BaCa2LaRh (P4/mmm) / DFT-r2SCAN / absorption of a small sphere in water (400 to 700 nm) 29 μm²/μm³ / absorption of a small sphere in water (700 to 1350 nm) 8.1 μm²/μm³
AuSr4 (Pm-3m) / DFT-r2SCAN / absorption of a small sphere in water (400 to 700 nm) 68 μm²/μm³ / absorption of a small sphere in water (700 to 1350 nm) 6.3 μm²/μm³
Ba2IrNPt (P4/mmm) / r2SCAN+rVV10 / absorption of a small sphere in water (400 to 700 nm) 18 μm²/μm³ / absorption of a small sphere in water (700 to 1350 nm) 5.5 μm²/μm³
NiSb5Ti10 (I422) / DFT-r2SCAN / absorption of a small sphere in water (400 to 700 nm) 16 μm²/μm³ / absorption of a small sphere in water (700 to 1350 nm) 6.2 μm²/μm³
C3La2Rh5 (P4/mbm) / DFT-r2SCAN / absorption of a small sphere in water (400 to 700 nm) 16 μm²/μm³ / absorption of a small sphere in water (700 to 1350 nm) 5.4 μm²/μm³
As2BaLaNi2 (P-3m1) / DFT-r2SCAN / absorption of a small sphere in water (400 to 700 nm) 21 μm²/μm³ / absorption of a small sphere in water (700 to 1350 nm) 8.6 μm²/μm³
Ca2BN (C2/m) / r2SCAN+rVV10 / absorption of a small sphere in water (400 to 700 nm) 41 μm²/μm³ / absorption of a small sphere in water (700 to 1350 nm) 13 μm²/μm³
Ca2Ni2Sn3 (C2/m) / DFT-r2SCAN / absorption of a small sphere in water (400 to 700 nm) 18 μm²/μm³ / absorption of a small sphere in water (700 to 1350 nm) 6.5 μm²/μm³
PdRh2Zr3 (P4/mmm) / DFT-r2SCAN / absorption of a small sphere in water (400 to 700 nm) 22 μm²/μm³ / absorption of a small sphere in water (700 to 1350 nm) 5.2 μm²/μm³
BiGa3 (P6_3/mmc) / DFT-r2SCAN / absorption of a small sphere in water (400 to 700 nm) 6.5 μm²/μm³ / absorption of a small sphere in water (700 to 1350 nm) 1.6 μm²/μm³
AgCaSe4Sn2 (P2/m) / r2SCAN+rVV10 / absorption of a small sphere in water (400 to 700 nm) 7.0 μm²/μm³ / absorption of a small sphere in water (700 to 1350 nm) 6.4 μm²/μm³
AlGa5Sc4 (P4/m) / DFT-r2SCAN / absorption of a small sphere in water (400 to 700 nm) 14 μm²/μm³ / absorption of a small sphere in water (700 to 1350 nm) 5.6 μm²/μm³